Calculated properties

- Hf(NEtMe)4 adsorbed on a free monolayer of h-BN, molecular adsorption, coverage 0.74 nm⁻²: RPBE-D3//r²SCAN+rVV10 (remark: not checked against measurements) Ead (negative values indicate attraction to the surface) -0.71 eV
- rutile (TiO2), point defect V_Ti, charge 0, spin 1, about C1 symmetry, nucleus: O with 3 Ti at 1.93 to 2.05 Å, 2.65 Å from the atom with the most spin: HSE (remark: the state is in doubt) ¹⁷O A-tensor eigenvalue of smallest magnitude -0.43 MHz, intermediate-magnitude principal value of the ¹⁷O hyperfine tensor -0.52 MHz, oxygen-17 hyperfine interaction tensor eigenvalue farthest from zero -6.21 MHz, A_iso^core(¹⁷O) 1.37 MHz
- amorphous HfO2 with 6.7 OH per nm², reaction O-H* + MoCl5 → O-MoCl4* + HCl, 1.19 nm² cell, gas at 10 Pa: transition-state theory on HSE06-D3(BJ)//r²SCAN+rVV10 (remark: not checked against measurements; one patch of a glass that a learned potential made; other bonds change too; with estimated vibrations) kB T² d ln k_des/dT for the gaseous product at 250 °C 0.54 eV, log10 of the desorption rate constant of the gaseous product in s⁻¹ at 250 °C 11.5
- β-Si3N4(0001) with NH2 and NH coverages of 6.0 and 6.0 nm⁻², band of the Mo-F stretch of F bonded to Mo (2 modes per cell) at the reacting site after the step N-MoF5* + N2H4 → N-MoF4(NHNH2)* + HF (earlier: MoF6 binds at N-H and loses F as HF; one surface proton had also moved), cell area 1.5 nm²: rev-vdW-DF2 (remark: not checked against measurements; the product may have lower forms; less sure, as it couples to atoms that were held) out-of-plane IR intensity per cell 2.2 km/mol
- Σ85 (11 7 0)[001] symmetric tilt grain boundary in bcc W: r²SCAN (remark: not checked against measurements) work of decohesion to relaxed, pristine free surfaces 5.11 J/m^2, work of separation of the perfect crystal along the grain boundary planes 7.82 J/m^2
- reaction Rh(CH2CHCH2)(CO)2(g) + 5/2 chd(g) → Rh(s) + 5/2 C6H6(g) + CH3CHCH2(g) + 2 CO(g) + 2 H2(g), chd: 1,3-cyclohexadiene: CCSD(T) with measured sublimation enthalpies 298 K reaction enthalpy -0.61 eV
- model SiOCH: methylated a-SiO2, 2.8 Si-CH3 nm⁻², 1.4 OH nm⁻², reaction C-H* + RuO4 → C-(RuO4·H)* at a full inhibitor layer of (dimethylamino)dimethyl(octyl)silane (bound by SiMe2(nOct)(NMe2) + H* → SiC10H23* + C2H7N; 0.7 per nm²), 1.45 nm² supercell: optB88-vdW//r²SCAN+rVV10 (remark: not checked against measurements; an unconfirmed saddle; one patch of a glass that a learned potential made; the slab may have a lower form) saddle-point energy relative to the isolated reactants 0.71 eV, activation energy from the adsorbed state 1.22 eV, shift of the transition-state energy by the inhibitor, inhibited less uninhibited surface, each at its best site 0.02 eV
- hexagonal La2O3 (P-3m1), point defect O_i, defect charge +1, electron spin 1/2, point symmetry close to Ci: r²SCAN on HSE06 geometries (remark: this charge is never the stable one) total net spin on lanthanum atoms 0.01 electrons, total net spin on oxygen atoms 0.99 electrons
- initially bare RuAl(110), after adsorbing 16.0 O per nm², removal of one surface atom as Ru(g), 1.00 nm² cell: RPBE//r²SCAN+rVV10 (remark: not checked against measurements; a rebuilt layer, which a real surface needn't reach; an upper bound; r2SCAN+rVV10's magnetism here may be an artefact) ΔE_removal at the most favorable site found, with any ligands drawn from the surface 5.23 eV
- reaction (Cp)* → cyclo[CCHCHCHCH]* + H* on Ni/Si-terminated NiSi(010) (axes b < a < c): optB88-vdW//rev-vdW-DF2 (remark: not checked against measurements) reaction energy E_rxn, non-interacting separate adsorbates 0.25 eV
- amorphous mixed oxide of indium, gallium and zinc in the atomic proportions 1:1:2, Zn atom (bonded to 4 O; 3.47 Å from the defect) at an O vacancy holding one H (charge +1; as H on metal; the missing O was bonded to 1 In and 3 Zn; nearest metals Zn at 1.8 Å, In at 2.1 Å, Zn at 2.3 Å, Zn at 2.5 Å and Zn at 3.6 Å): r²SCAN (remark: not checked against measurements; a learned potential made the glass; without the cell's charged background, about 0.2 eV higher per unit of positive charge; with the core hole its sign may differ) Zn 1s binding energy shift without final-state effects, relative to the Zn average in the defect-free film -0.09 eV, Zn 1s binding energy shift in the initial-state approximation, relative to the same atom without the defect 0.10 eV
- polar orthorhombic (Pca21) Hf0.5Zr0.5O2, clamped to the polar phase's (001) plane at -3% biaxial strain, in its own lowest orientation, one quasi-random Hf16Zr16O64 cell: r²SCAN+rVV10 (remark: not checked against measurements) shortest edge length of the pseudo-cubic unit cell 4.889 Å, intermediate pseudocubic lattice parameter 5.093 Å, longest pseudocubic lattice parameter 5.305 Å
- tetragonal perovskite BaTiO3, point defect Ru_i: DD-RSH-CAM (remark: the perfect host is probably unstable at 0 K; a lower state may be missing; this method missed its lab check on levels) luminescence band width at 300 K for capture of a hole by the defect with charge +2 0.67 eV
- cleavage of the BH2–AsH3 bond in gas-phase BH2(AsH3): r²SCAN-D4//ωB97X-D3(BJ) (remark: not checked against measurements; the neutral has a lower form) bond dissociation energy at 0 K 1.22 eV
- otherwise H-covered Ge(001)-(2×1) with an in-plane strain of +1.5%, reaction Cl* + H* → HCl(g) (recombinative desorption; both atoms leave one Ge atom) with both atoms from the first of two neighbouring top atoms that aren't dimerised (GeH-Cl and GeH-H), 2.64 nm² surface cell: transition-state theory on HSE06-D3(BJ)//r²SCAN+rVV10 (remark: r2SCAN+rVV10 missed its lab check on barriers) log₁₀ of the first-order rate constant for barrier crossing at 300 °C, in s⁻¹ -3.4, log₁₀ of the first-order rate constant for barrier crossing at 400 °C, in s⁻¹ -0.8, log₁₀ of the first-order rate constant for barrier crossing at 500 °C, in s⁻¹ 1.1
- a-Al2O3 with a surface OH coverage of 7.2 per nm², reaction nPrCOOH → C4H7O2* + H* (nPrCOOH = butanoic acid), supercell area 1.11 nm², p_gas = 10 Pa: transition-state theory on optB88-vdW//r²SCAN+rVV10 (remark: r2SCAN+rVV10 missed its lab check on sticking probabilities; one patch of a glass that a learned potential made; the slab has a lower form) log10 of the forward rate constant from the adsorbed state (s⁻¹) at 250 °C 13.0